Calculations on the SiH2Cl2* → SiHCl2* + H* elementary reaction on Si-terminated PtSi ((011) facet, axes b < a < c) with an F precoverage of 5.1 per nm² (slab area 1.58 × 10⁻¹⁴ cm² per cell) with harmonic transition-state theory on RPBE//rev-vdW-DF2 yield a log10 of the reverse rate constant in s⁻¹ at 300 °C, per site at unit coverages of 9.8.
With r2SCAN+rVV10, we obtain for initially bare cubic TaN(100), after adsorbing 5.2 H per nm² (0.77 nm² cell) (remark: r2SCAN+rVV10's magnetism here may be an artefact; the slab may be too thin; the starting surface has a lower form) a Q_Bader (mean, before modification) of surface Ta that ends up bonded to 1 added H of 1.90 e, a mean QTAIM (Bader) atomic charge of surface Ta in the modified surface, 1 added H attached of 2.10 e, a mean Ta–N back-bond length before modification, for back bonds that stay intact, surface Ta bonded to 1 of the added H of 2.189 angstrom and a final mean length of surviving Ta–N back bonds at surface Ta coordinated by 1 added H of 2.214 angstrom.
With r²SCAN, we obtain for cleavage along the (11-20) plane of LiTaO3 (R3c) (LiNbO3 prototype, corrugated fracture plane with 0.72 Å of interlocking, O termination on both faces) an unrelaxed E_sep (opening δ = 0.15 Å) of 0.135 J m-2, an unrelaxed E_sep (opening δ = 0.3 Å) of 0.476 J m-2, an unrelaxed E_sep (opening δ = 0.45 Å) of 0.932 J m-2, an unrelaxed E_sep (opening δ = 0.6 Å) of 1.439 J m-2, an unrelaxed E_sep (opening δ = 0.8 Å) of 2.114 J m-2 and an unrelaxed E_sep (opening δ = 1.05 Å) of 2.869 J m-2.
With HSE06 on r2SCAN geometries, we obtain for an Ni atom dissolved interstitially in amorphous GeO2 (charge +3, Fermi level at the gap centre, ⟨lowest-energy site⟩ averaged over the simulation cells) (remark: not checked against measurements; a learned potential made the glass; charge or spin leaves the guest in some cells; this method may prefer other sites) a solution energy relative to a free nickel atom of -1.09 eV.
With optB88-vdW on rev-vdW-DF2 geometries, we obtain for an ordered monolayer of the carboxylic acid C9H18O2 (R-COOH → RCOO* + H*, R = octyl, H* on a surface anion) on clean RuO2(110) surface (5.1 molecules/nm², 2 per cell) (remark: not checked against measurements; r2SCAN+rVV10's magnetism here may be an artefact; not every molecule is bonded to the surface; protons moved, so the layer isn't quite the equation's product; without spin, though the layer may be magnetic) a monolayer formation energy per molecule from the uncoated substrate and the vapor (negative values favorable) of -2.78 eV.
With LAK on r2SCAN geometries, we obtain for an In atom (with a share of the trapped electrons; neighbours O at 2.10, 2.21, 2.34 and 2.41 Å; nearest metal In at 2.98 Å; 2.09 Å from the defect) at an O vacancy with one H 4.1 Å away (charge -1; as H on metal; the missing O was bonded to 2 Ga and 1 Zn; the metals nearest to the vacant site are In at 2.0 Å, In at 2.1 Å, In at 2.4 Å, Ga at 2.8 Å and Ga at 3.5 Å) in amorphous form of InGaZnO4 (remark: such values missed their lab check, which had only other elements; a learned potential made the glass; it may ionize in a larger cell; metals trap two of the electrons, and in HSE06 such forms are almost never as stable as charge +1; the sign means little, as η is near 1) a ¹¹⁵In nuclear quadrupole coupling constant (C_Q) of 396 MHz and an EFG tensor asymmetry of 0.98.
Calculations on a Ga atom (bonded to 4 O; 2.83 Å from the defect) at interstitial H (charge +1; as a hydroxyl; nearest metals Ga at 2.5 Å, In at 2.6 Å, Ga at 2.7 Å, Ga at 2.8 Å and In at 3.2 Å) in amorphous oxide of In and Ga in the atomic ratio 1:2 with r²SCAN (remark: such values missed their lab check; a learned potential made the glass) yield a ⁷¹Ga C_Q of -17.8 MHz and an EFG tensor asymmetry of 0.36.
Calculations on the reaction Ru(Me-amd)2(CO)2(g) + 4 H2O(g) → Ru(s) + 4 HCN(g) + 6 CO(g) + 11 H2(g) (Me-amd: N,N'-dimethylacetamidinate) with optB88-vdW//rev-vdW-DF2 (remark: this method missed its lab check, putting depositions too far uphill) yield a reaction energy (electronic) of 15.50 eV, a Gibbs free energy of reaction at 200 °C and 1 bar partial pressure of each gas of 2.36 eV, a Gibbs free energy of reaction at 300 °C and 1 bar partial pressure of each gas of 0.20 eV and a Gibbs free energy of reaction at 400 °C and 1 bar partial pressure of each gas of -1.97 eV.